Computed values

formula & space group & functional & remark & average electron effective mass [m_e] \\
\hline
Li8TiO6 & R-3 & GGA-PBEsol & doubtful & 3.68 \\
Na2KS3 & Amm2 & GGA-PBE & - & 0.50 \\